First-principles data

Formula, Symmetry, System, Method, Remark, Result
monoclinic HfO2, P21/c, "Lu-for-Hf substitution (LuHf), charge 0, spin 1/2, about C1 symmetry, nucleus: O with 2 Hf at 2.00 to 2.09 Å and 1 Lu at 2.14 Å, 2.86 Å from the atom with the most spin", r²SCAN on HSE06 geometries, "a lower, rearranged state exists", ¹⁷O NQCC 1.19 MHz; atomic spin population (Voronoi partitioning) 0.040 electrons
alpha-Al2O3, -, "C-Hf pair (CO–HfAl), charge 0, spin 1/2, about C1 symmetry, nucleus: O with 4 Al at 1.87 to 1.94 Å, 2.83 Å from the atom with the most spin", r²SCAN on HSE06 geometries, "the sign means little, as η is near 1", ¹⁷O NQCC 2.05 MHz